Simulation summary

Task: estimate the r²SCAN result for Na$_3$HfV$_2$S$_6$ in C2/m.
Answer: mean Bader charge on sodium atoms 0.86 e, mean Bader charge on hafnium atoms 2.26 e, mean Bader charge on vanadium atoms 1.47 e and mean Bader charge on sulfur atoms -1.30 e

Task: estimate the r²SCAN result for Pd$_2$Pt$_3$Ga in C2/m.
Answer: mean Bader charge on palladium atoms 0.01 e, mean Bader charge on platinum atoms -0.29 e and mean Bader charge on gallium atoms 0.87 e

Q: What does r²SCAN give for Nb6GaSb in Pm-3?
A: The mean Bader charge on niobium atoms is 0.34 e, the mean Bader charge on gallium atoms is -0.85 e and the mean Bader charge on antimony atoms is -1.18 e.

Q: What does r²SCAN give for ordered SnTa$_{0.5}$Nb$_{0.5}$S$_2$ in P-6m2?
A: The mean Bader charge on tin atoms is 0.42 e, the mean Bader charge on tantalum atoms is 1.70 e, the mean Bader charge on niobium atoms is 1.56 e and the mean Bader charge on sulfur atoms is -1.03 e.

Q: What does r2SCAN+rVV10 give for ordered W$_{0.5}$Mo$_{0.5}$TeSe in P-6m2?
A: The mean Bader charge on tungsten atoms is 1.20 e, the mean Bader charge on molybdenum atoms is 0.63 e, the mean Bader charge on tellurium atoms is -0.30 e and the mean Bader charge on selenium atoms is -0.61 e.

Q: What does r2SCAN+rVV10 give for Fr$_2$PbBr$_2$Cl$_2$ in I4/mmm?
A: The mean Bader charge on francium atoms is 0.87 e, the mean Bader charge on lead atoms is 1.26 e, the mean Bader charge on bromine atoms is -0.76 e and the mean Bader charge on chlorine atoms is -0.74 e.

Task: estimate the r2SCAN+rVV10 result for C$_7$H$_5$BrO$_2$ in P2$_1$/c.
Answer: mean Bader charge on carbon atoms 0.22 e, mean Bader charge on hydrogen atoms 0.21 e, mean Bader charge on oxygen atoms -1.24 e and mean Bader charge on bromine atoms -0.09 e

Task: estimate the r²SCAN result for Au2GeBi in R3m.
Answer: mean Bader charge on gold atoms -0.53 e, mean Bader charge on germanium atoms 0.46 e and mean Bader charge on bismuth atoms 0.59 e

Q: What does r²SCAN give for Pb(N$_3$)Cl in P2$_1$/m?
A: The mean Bader charge on lead atoms is 1.43 e, the mean Bader charge on nitrogen atoms is -0.25 e and the mean Bader charge on chlorine atoms is -0.68 e.

Task: estimate the r²SCAN result for Ti$_4$Co$_8$Ga$_3$Ge in R-3m.
Answer: mean Bader charge on titanium atoms 1.36 e, mean Bader charge on cobalt atoms -0.61 e, mean Bader charge on gallium atoms -0.06 e and mean Bader charge on germanium atoms -0.39 e

Task: estimate the r2SCAN+U result for Ag2Cu3Cl8 in C2/m.
Answer: mean Bader charge on silver atoms 0.65 e, mean Bader charge on copper atoms 1.01 e and mean Bader charge on chlorine atoms -0.54 e

Q: What does r2SCAN+rVV10 give for C$_{14}$H$_{18}$BrNO$_3$S in P-1?
A: The mean Bader charge on carbon atoms is 0.04 e, the mean Bader charge on hydrogen atoms is 0.04 e, the mean Bader charge on oxygen atoms is -1.16 e, the mean Bader charge on nitrogen atoms is -0.68 e, the mean Bader charge on sulfur atoms is 3.03 e and the mean Bader charge on bromine atoms is -0.16 e.

Task: estimate the r²SCAN result for MgCd in Pmma.
Answer: mean Bader charge on magnesium atoms 1.47 e and mean Bader charge on cadmium atoms -1.47 e

Task: estimate the r2SCAN+rVV10 result for Hf$_2$NbTe$_2$ in I4/mmm.
Answer: mean Bader charge on hafnium atoms 1.04 e, mean Bader charge on niobium atoms -0.08 e and mean Bader charge on tellurium atoms -1.00 e

Task: estimate the r2SCAN+rVV10 result for C8H5NiS3Se2 in P21.
Answer: mean Bader charge on nickel atoms 0.59 e, mean Bader charge on carbon atoms -0.26 e, mean Bader charge on hydrogen atoms 0.11 e, mean Bader charge on selenium atoms 0.06 e and mean Bader charge on sulfur atoms 0.27 e

Task: estimate the r2SCAN+rVV10 result for Hg$_2$(H$_2$S)(SH) in P1.
Answer: mean Bader charge on mercury atoms 0.20 e, mean Bader charge on hydrogen atoms 0.02 e and mean Bader charge on sulfur atoms -0.24 e